crystal	case	functional	Mo–N(leaving group) Wiberg bond index	IAO charge on the central Mo atom [e]	net atomic charge of the leaving N from IAO population analysis [e]	Wiberg bond index (WBI) for the incipient Mo–O bond
the first transition state in the aqueous cleavage of the Mo-N bond of MoO2(OH)-NHMoO2OH (a cluster model of the oxidised surface of a nitride of Mo) by H2O2 (keeping its O-O bond)	3 further explicit waters, etchant at 1 mol/L, a path on which the metal first binds the new group; at this point: Mo-O forms	ωB97M-V/SMD//B3LYP-D4	0.53	1.83	-0.95	0.04